First-principles data

Q: What does PW91 give for a nanosheet of CdCl2 (cadmium chloride)?
A: The VBM depth below vacuum is 8.10 eV.

Task: estimate the r2SCAN result for a nanosheet of ordered In0.5Ga0.5Se (biaxial strain ε∥ = +1.5%) (remark: doubtful).
Answer: VBM depth below vacuum 6.17 eV

Q: What does PBE give for a nanosheet of ScTeCl (biaxial strain ε∥ = +3%) (remark: doubtful)?
A: The VBM depth below vacuum is 5.12 eV.

Q: What does PBE+D3 give for a nanosheet of Bi4Sb2Te9 (biaxial strain ε∥ = +0.5%) (remark: doubtful)?
A: The VBM depth below vacuum is 5.18 eV.

Q: What does PBEsol+SOC give for a nanosheet of Sn3S2Se4 (biaxial strain ε∥ = +1.6%) (remark: doubtful)?
A: The VBM depth below vacuum is 6.09 eV.

Q: What does PBEsol give for a nanosheet of AlBAs2?
A: The VBM depth below vacuum is 5.15 eV.

Task: estimate the HSE06@PBE result for a nanosheet of GeSb2Se2Te2 (uniaxial strain of +0.75% parallel to the shortest primitive vector) (remark: doubtful).
Answer: VBM depth below vacuum 6.17 eV

Q: What does WC give for a nanosheet of MgSc2Se4 (magnesium scandium selenide)?
A: The VBM depth below vacuum is 5.60 eV.

Task: estimate the HSE06@PBE result for a nanosheet of GeSb2Te4 (uniaxial strain εyy = +1%, y in-plane and ⊥ shortest lattice vector) (remark: doubtful).
Answer: VBM depth below vacuum 4.70 eV

Q: What does r2SCAN give for a sheet of ZrSnS2Se2 (remark: doubtful)?
A: The VBM depth below vacuum is 6.43 eV.

Task: estimate the HSE06@PBE result for a nanosheet of SnSSe (biaxial strain ε∥ = +3%).
Answer: VBM depth below vacuum 6.83 eV

Q: What does r²SCAN+D3(BJ) give for a nanosheet of Bi2Te2Se?
A: The VBM depth below vacuum is 5.60 eV.

Task: estimate the HSE06 result for a nanosheet of AlI3 (aluminum iodide).
Answer: VBM depth below vacuum 6.85 eV

Q: What does HSE06@PBE give for a sheet of InS (+1.5% uniaxial strain along a shortest lattice vector)?
A: The VBM depth below vacuum is 6.87 eV.

Task: estimate the PBEsol result for a nanosheet of ordered In0.75Ga0.25S (remark: doubtful).
Answer: VBM depth below vacuum 6.42 eV

Q: What does PBE give for a sheet of WSSe (+1% biaxial strain in its plane) (remark: doubtful)?
A: The VBM depth below vacuum is 5.06 eV.

Task: estimate the r²SCAN+D3(BJ)-ATM+SOC result for a nanosheet of CaHI.
Answer: VBM depth below vacuum 6.63 eV

Q: What does HSE06 give for a sheet of Hf2PtSnS8?
A: The VBM depth below vacuum is 6.83 eV.

Q: What does HSE06 give for a nanosheet of GeSe?
A: The VBM depth below vacuum is 4.80 eV.

Task: estimate the LDA result for a nanosheet of ScInSTe2 (biaxial strain ε∥ = +1%) (remark: doubtful).
Answer: VBM depth below vacuum 5.20 eV

Task: estimate the r2SCAN result for a sheet of TiBr3.
Answer: VBM depth below vacuum 5.19 eV

Q: What does PBE give for a sheet of InSe (-1.5% biaxial strain in its plane)?
A: The VBM depth below vacuum is 6.03 eV.

Task: estimate the HSEsol result for a nanosheet of VS2 (vanadium sulfide) (lattice parameters set to MoS2 values).
Answer: VBM depth below vacuum 6.69 eV

Task: estimate the LDA result for a nanosheet of BiSbS3 (uniaxial strain εyy = -0.75%, y in-plane and ⊥ shortest lattice vector) (remark: doubtful).
Answer: VBM depth below vacuum 5.99 eV

Task: estimate the PBE result for a sheet of SnGeSe2 (+4.8% biaxial strain in its plane) (remark: doubtful).
Answer: VBM depth below vacuum 5.28 eV

Task: estimate the HSE06 result for a sheet of In2TeSe (+2% uniaxial strain in its plane, at right angles to a shortest lattice vector, other dimensions held) (remark: doubtful).
Answer: VBM depth below vacuum 5.83 eV

Task: estimate the r2SCAN result for a nanosheet of Bi2Se2Te (biaxial strain ε∥ = +1.5%).
Answer: VBM depth below vacuum 6.28 eV

Q: What does HSE03 give for a sheet of WMoSe4?
A: The VBM depth below vacuum is 5.50 eV.

Q: What does PBE give for a nanosheet of ordered In0.5Ga0.5S (remark: doubtful)?
A: The VBM depth below vacuum is 6.09 eV.

Task: estimate the PBE result for a sheet of TiSn2S4Se2 (remark: doubtful).
Answer: VBM depth below vacuum 6.06 eV

Task: estimate the r2SCAN result for a sheet of Ge2S3Se (remark: doubtful).
Answer: VBM depth below vacuum 6.17 eV

Task: estimate the PBEsol result for a nanosheet of ordered SnS1.8Se0.2 (biaxial strain ε∥ = +1%) (remark: doubtful).
Answer: VBM depth below vacuum 6.46 eV